Calculated properties

rev-vdW-DF2 run on hexagonal InTa3Bi5 (P6/mmm, no. 191), -3% biaxial strain in (10-10), no Poisson relaxation finished: density of states within about 0.2 eV of the Fermi level = 0.533 states/eV per atom
DFT (r2SCAN) run on monoclinic Co3Cu7 (Cm, no. 8), at the lattice parameters of Rh3Cu7 finished: density of states within about 0.2 eV of the Fermi level = 0.547 states/eV per atom, spin polarisation near the Fermi level = -50.50 %, largest spin moment on one atom = 1.937 μB